First-principles data

[r²SCAN] NiSi2 [Fm-3m], (111) surface, no spin: surface formation energy = 1.14 J m-2